crystal  space group  case  theory  remark  result
NaTaTe2  P63/mmc  -  HSE06 hybrid DFT  -  calculated band gap 0.8 eV
NaNi<sub>2</sub>MnO<sub>6</sub>  C2  Vac<sub>O</sub><sup>0</sup> defect  r2SCAN+U  -  change of the net moment by a vacancy 0.00 μB
Cu<sub>6</sub>ZnGa  Fm-3m  -  r2SCAN meta-GGA  -  volume 12 Å³/atom
Sb solute in (001)-oriented Si (+1% strain) in contact with H at Δμ = −0.04 eV  -  -  r2SCAN meta-GGA  -  surface energy 0.300 J/m²; distance to a phase boundary 0.14 eV; segregation energy -1.09 eV
Ba<sub>2</sub>CuFeO<sub>5</sub>  Pmc2<sub>1</sub>  -  r2SCAN+U  -  density 6.20 g/cm³; energy above competing phases 53 meV/atom; states at Fermi level 0.15 per eV per atom
gallium-doped silicon with a dopant concentration of 10^20.25 cm⁻³, grown at 900 °C under a hydrogen partial pressure of 10^0 bar and subsequently annealed at 725 °C  -  -  VASP (PBEsol with hybrid band edges)  -  log10 of the holes per cm³ 20.24; acceptor level 0.0431 eV; supersaturation 0.378 eV
Pd<sub>5</sub>TlAs  P4/mmm  -  r2SCAN+rVV10  -  volume 16 Å³/atom
Pt5SiSb2  I4/mcm  -  r2SCAN meta-GGA  -  volume 19 Å³/atom
KSc2F7  Cmmm  -  r2SCAN meta-GGA  -  volume 14 Å³/atom
BP–BAs alloy (40% BAs) doped with Be to 10^18.5 cm⁻³, grown at 900 °C, anion share 0.4 and a hydrogen partial pressure of 10^−3 bar, with a post-growth anneal at 575 °C  -  -  VASP (PBEsol with hybrid band edges)  an upper limit  log10 of the compensating charge per cm³ 12
Hf<sub>3</sub>Mo<sub>2</sub>C<sub>4</sub>  P-3m1  -  r2SCAN meta-GGA  -  volume 12 Å³/atom
Sr<sub>2</sub>MnFeO<sub>6</sub>  Fm-3m  -  r2SCAN+U, harmonic  -  lowest optical phonon at Γ (negative if imaginary) by r2SCAN+U 95 cm⁻¹; highest phonon at Γ without the LO shift by r2SCAN+U 609 cm⁻¹; lowest phonon among the waves that double the cell (negative if imaginary) by r2SCAN+U 105 cm⁻¹; most imaginary phonon (negative, or 0 if there is none) by r2SCAN+U 0 cm⁻¹; top of the phonon spectrum by r2SCAN+U 633 cm⁻¹; mean phonon frequency by r2SCAN+U 288 cm⁻¹